Computed values

| Crystal | Symmetry | Method | Remark | Enthalpy of formation [eV per atom] | experimental value |
|---|---|---|---|---|---|
| SrGa2O4 | C2 | r2SCAN+D3(BJ) | doubtful: it includes the strain energy of another functional's geometry | -2.47 | - |
| MgZnSi2As4 | I-4 | PET-OMat-S (machine-learned potential) | - | -0.23 | - |
| Sr2Ca4TeS5 | C2 | r²SCAN | - | -2.34 | - |
| TiNb2Ga | P42/mmc | r2SCAN+D3(BJ)-ATM+SOC | - | -0.27 | - |
| LaAu2Zn2 | I4/mmm | r²SCAN | - | -0.62 | - |
| Be2SeTe | I-42d | r²SCAN | - | -0.68 | - |
| Cd2Al2O5 | Ima2 | PBEsol | - | -2.13 | - |
| ZrNb2N3 | P4/nmm | PBEsol | - | -1.41 | - |
| MgBi2HfO6 | R3 | MS0 | - | -2.28 | - |
| Rb2AuBr | R-3m | PBEsol | - | -0.95 | - |
| PbC2N2S2 | P-1 | optB88-vdW | doubtful: it includes the strain energy of another functional's geometry | -0.04 | PbC2N2S2 (C2/c): formation enthalpy 27.5 kcal/mol (298 K) |
| Sc2Au2CuAg | I4/mmm | N12 | - | -0.47 | - |
| Ag2AlGaS4 | I-4 | WC | - | -0.66 | - |
| CoNiSi2 | P4mm | PBEsol | - | -0.55 | - |
| ZnPtO3 | R3c | PBEsol | - | -0.89 | - |
| SnCdSeTe | P63mc | SCAN | doubtful: it includes the strain energy of another functional's geometry | -0.31 | - |
| α-Ga4GeO8 | - | r2SCAN+rVV10 | - | -2.08 | - |
| CaCu2 | Imma | r²SCAN | - | -0.09 | - |
| Mg4CdS5 | R3m | TM | - | -1.30 | - |
| Cu2SnSTeSe | P21 | PET-MAD-S 1.6 (machine-learned potential) | - | -0.29 | - |
| NiAs-type SnCu | P63/mmc | RPA@r2SCAN | - | -0.04 | - |
| Hf4Mn | I4/m | PET-OMat-S (machine-learned potential) | - | -0.06 | - |
| Pb5S4Se | R-3m | PBEsol | - | -0.56 | - |
| RbAlIn2I6 | R3 | HSE06 | - | -0.86 | - |
| In4AlP5 | I-4 | LDA | - | -0.30 | - |
| Hf4AuGa | I422 | r²SCAN | - | -0.38 | - |
| NiTaF6 | Fm-3m | mBEEF | doubtful: it includes the strain energy of another functional's geometry | -2.79 | - |
| Mg3ZnO4 | P4/mmm | AM05 | - | -2.41 | - |
| Sc6In2O | Fm-3m | TM | doubtful: it includes the strain energy of another functional's geometry | -0.99 | - |
| Cu3BiS4 | I-42m | r2SCAN+SOC | doubtful: it includes the strain energy of another functional's geometry | -0.28 | - |
| In7AlAs8 | F-43m | SCAN | doubtful: it includes the strain energy of another functional's geometry | -0.36 | - |
| LaPdGa3 | I4mm | PBEsol | - | -0.76 | - |